HSE06+D3 predicts that SbSe2 [C2/m] (+2% biaxial strain parallel to (001), zero out-of-plane strain) has an average nearest-neighbor distance of 2.505 Å and a minimum distance from Se to its nearest neighbors of 2.360 Å.
PBEsol gives BaMg2La [Fm-3m] (cell parameters taken from CaMg2La) an average nearest-neighbor distance of 3.393 Å and a ⟨dNN⟩ (Ba site, 8-fold coordination) of 3.393 Å.
r2SCAN predicts that Ru9Pt [P-6m2] (under +1.8% shear between [1-100] and [11-20]) has an average nearest-neighbor distance of 2.626 Å, a minimum distance from Pt to its nearest neighbors of 2.694 Å and a maximum distance from Pt to its first-shell neighbors of 2.781 Å.
rVV10 predicts that C12H16NiO2Se8 [P-1] (on the lattice of C12H16NiO2S8) has an average nearest-neighbor distance of 1.337 Å and a mean distance between the Se site and its first-shell neighbors of 1.933 Å.